DFT results

Within N12, the (010) surface of Pd4Ni2Ge2Si [Amm2] (5.4 Å film) (remark: doubtful: it includes the strain energy of another functional's geometry) is found to have a specific surface energy of 1.8 J m⁻².
Within DFT (PBEsol), MnRh6Cd4In [Amm2] is found to have an E_f of -0.1 eV atom⁻¹.
Within HSE06 hybrid DFT, the (100) surface of YAu [Cmcm] (5.5 Å film) (remark: doubtful: it includes the strain energy of another functional's geometry) is found to have a specific surface energy of 1.1 J m⁻².
The (11-20) facet of trigonal CoFe2 [P-3m1] (7.9 Å thick layer) was studied in HSE06 hybrid DFT, where its calculated electronic band gap equals 0.0 eV.
BTeS [P-1] was studied in DFT-LDA, where its volume equals 24 Å³ per atom.
Within DFT (PBEsol), the (110) surface of TiIrPdCu [F-43m] (4.3 Å film) is found to have a specific surface energy of 2.1 J m⁻².
Within r2SCAN-L, a (110) film of Mg4ZnGa (about 12 Å thick, with Si for the outermost Ga) (remark: doubtful) is found to have a DOS within ~0.2 eV of EF of 0.347 states/eV per atom.
Within AM05, a neutral vacancy on the Zn sublattice (V_Zn) (next to 3 Se and 1 Te) in monoclinic Zn2Cd4Se5Te [Cm] (36-atom host supercell) (remark: doubtful: the moment doesn't fit the electron count, so bands are partly filled on this k-mesh) is found to have a total spin moment ms of the cell of 1.074 μ_B and a largest local magnetic moment (spin contribution) of 0.406 μ_B.
The (10-10) facet of hexagonal Ga3PdRh2Sc3 [P-62m] (6.2 Å thick layer) was studied in vdW-DF2 (remark: doubtful), where its DOS within ~0.2 eV of EF equals 0.737 states/eV per atom.
Within r2SCAN+rVV10, a Mn-on-Nb substitution (Mn_Nb) in rhombohedral NbTa2CrC4 [R3m] (1 out of 4) (remark: doubtful: it includes the strain energy of another functional's geometry) is found to have a substitution energy E_sub of 2.1 eV.
Within DFT (PBEsol), an As-on-Sb substitution (As_Sb) (site 4 of 4) in monoclinic Al3PSb2 [Pm] (1 out of 16) is found to have a calculated widest band gap in the vicinity of the Fermi level of 0.610 eV and a calculated gap between the highest occupied and lowest unoccupied levels of 0.610 eV.
The (001) facet of monoclinic Zn3Cu2Au4 [C2/m] (11.8 Å thick layer) was studied in BEEF-vdW (remark: doubtful: the k-mesh, or the interpolation on it, may be too coarse), where its DOS within ~0.2 eV of EF equals 0.260 states/eV per atom.
Within EV93, the (010) facet of monoclinic B4PAs2Sb [Cm] (8.5 Å thick layer) is found to have an electron affinity χ of 4.4 eV.
A (0001) film of Mg3YSc3 (about 13 Å thick (on the ordered crystal's own axes), with Zn for the outermost Mg) was studied in HSE06 hybrid DFT, where its calculated electronic band gap equals 0.0 eV.
Within MACE-MPA-0 (machine-learned potential), CrZn4 [I4/m] is found to have an E_f of 0.1 eV atom⁻¹.
Within MACE-MPA-0 (machine-learned potential), orthorhombic Fe4Mn [Fmmm] is found to have a volume of 12 Å³ per atom.